Simulation summary

the first transition state in the aqueous cleavage of the Si-N bond of Si(OH)3-N(SiH3)2 (a cluster model of silicon nitride) by water, 3 further explicit waters, in pure water, associative path; at this point: Si-O forms and 2 H transfers by ωB97M-V/SMD//B3LYP-D4 => Wiberg bond index of the Si–N bond to the leaving group 0.69, IAO charge on the central Si atom 1.82 e, net atomic charge of the leaving N from IAO population analysis -1.33 e, Wiberg bond index of the forming Si–O bond 0.49
melt-quenched amorphous InGaZnO4 (quench rate 270 K/ps), In atom (bonded to 5 O; to 6 O without the defect; 2.50 Å from the defect) at an O vacancy holding one H (charge +1; as H on metal; the missing O was bonded to 2 In and 1 Ga; nearest metals Ga at 1.9 Å, In at 2.1 Å, In at 2.5 Å, Ga at 3.5 Å and In at 3.5 Å) by r2SCAN (remark: not checked against measurements; a learned potential made the glass; without the cell's charged background, about 0.2 eV higher per unit of positive charge; with the core hole its sign may differ) => initial-state In 1s core-level binding energy shift relative to the In average in the defect-free film 0.11 eV, initial-state In 1s core-level binding energy shift relative to the same atom in the defect-free structure 0.35 eV
fcc Ir(111) with one surface Ir vacancy per cell, 102 Å² surface cell by r²SCAN + Boltzmann transport (remark: this method missed its lab check) => diffuse scattering fraction 1 - p (0 for specular scattering) 0.691, (ρ_film − ρ0)·t/2 for a thick film with two identical surfaces 4.05 μΩ cm nm, cross section for diffuse scattering per defect 19.0 Å², resistivity-thickness product increment from surface defects, per unit areal density (1 nm⁻²), referenced to the clean surface 1.11 μΩ cm nm
near-interface Si dangling-bond defect backed by one Si and two O in SiO2 on Si(001) (model 2), 0.9 Å into the amorphous SiO2 from interface 1, total charge 0, reaction: Si• + NH3 → Si-NH2 + H by r2SCAN (remark: one path at one site in one model; the bonds that change differ from those named; the released atom ends up bonded, not free; the products have a lower arrangement; only H's modes are counted; not checked against measurements) => ΔE_ZPE‡ (forward, H) -0.229 eV, ZPE correction to the forward barrier (D) -0.162 eV, ΔZPE‡_rev (H) -0.105 eV, zero-point correction to the reverse barrier with deuterium -0.075 eV, reaction-energy shift from zero-point motion for ¹H -0.124 eV, ΔZPE of reaction for D -0.088 eV
rearranged surface-fluorinated m-ZrO2(-111) slab bearing F, with HF adsorbed at an areal density of 4.5 nm⁻², 1.33 nm² slab cell by r²SCAN+rVV10 (remark: a rebuilt layer, which a real surface needn't reach) => number of broken back bonds per cell 29
Ge-I, S-vacancy complex (S_Ge–Va_Ge), at the measured lattice, charge -2, atom: Ge with 1 S at 2.41 Å and 3 Ge at 2.45 to 2.48 Å, 2.4 Å from the defect by PBEsol ΔSCF on r²SCAN geometries (remark: such values missed their lab check; one k-point can split like atoms by about 0.3 eV; less sure, as charge may have moved towards the hole) => Ge 2p binding energy shift with respect to the pristine bulk 0.18 eV
first transition state in the aqueous oxidation of the Si-Si bond of SiH2(OH)-Si(SiH3)3 (a cluster model of silicon) by HO2⁻, 3 further explicit waters, etchant at 1 mol/L, multistep oxidation; at this point: Si-O forms by B3LYP-D4/C-PCM => interatomic distance r(Si-Si) for the bond to the departing group 2.342 Å, imaginary frequency (absolute value) 83 cm^-1, interatomic distance r(Si-O) for the developing bond 2.442 Å, angle between the forming bond and the leaving-group bond 84 °
monoclinic HfO2 (P21/c), C on O's site next to Ta on Hf's site, charge +2, at a 3-fold site of O, C1 symmetry, atom: the defect's C, with 1 O, 1 Ta and 1 Hf as neighbours by r2SCAN => highest local vibrational mode (LVM) frequency with only this atom allowed to move 821 cm^-1, middle principal Einstein frequency of the atom with the rest of the lattice held fixed 615 cm^-1, lowest principal Einstein frequency of the atom with the rest of the lattice held fixed 392 cm^-1